First-principles data

ordered CuIn0.5Al0.5Te2 (No. 82), Cu monovacancy, Wyckoff position 2c at (0, 0.5, 0.25), growth conditions giving the defect its lowest formation energy by r2SCAN+rVV10 with HSE06 band edges → energy of formation for net charge 0 with the electron chemical potential at the VBM 0.42 eV, energy of formation for net charge -1 with the electron chemical potential at the VBM 0.48 eV
B4BaBi2O10 (No. 14), Sn atom occupying a Bi lattice site, at (0.27, 0.65, 0.63), Wyckoff 4e, for the growth condition that minimizes the defect's E_f by r2SCAN with HSE06 band edges → energy of formation for net charge +1 with the electron chemical potential at the VBM -0.63 eV, energy of formation for net charge 0 with the electron chemical potential at the VBM 1.51 eV, energy of formation for net charge -1 with the electron chemical potential at the VBM 3.89 eV
K3Al2As3 (P21/m), Ge on As's site, site 2e at 0.31 0.25 0.47, in the growth that favours it most by r2SCAN+rVV10 with HSE06 band edges → energy of formation for net charge +3 with the electron chemical potential at the VBM 1.29 eV, energy of formation for net charge +2 with the electron chemical potential at the VBM 1.09 eV, energy of formation for net charge +1 with the electron chemical potential at the VBM 0.67 eV, energy of formation for net charge 0 with the electron chemical potential at the VBM 0.78 eV, energy of formation for net charge -1 with the electron chemical potential at the VBM 1.38 eV
ordered ZnTe0.5Se0.5 (No. 122), Al atom occupying a Zn lattice site, at the allowed chemical potentials that minimize its formation energy by r2SCAN+rVV10 with HSE06 band edges → energy of formation for net charge +1 with the electron chemical potential at the VBM -0.96 eV, energy of formation for net charge 0 with the electron chemical potential at the VBM 1.30 eV, energy of formation for net charge -1 with the electron chemical potential at the VBM 3.66 eV